Computed values

rhombohedral Fe6NiPd (R-3m); r²SCAN; volume 12.2 Å³/atom
orthorhombic Ca3CdS4 (Pmmm); r²SCAN+rVV10; volume 22.1 Å³/atom
Ti3N4 (I4/mmm); r²SCAN; volume 10.2 Å³/atom
Rb2Y2SnS6 (P-31m); r²SCAN; volume 28.8 Å³/atom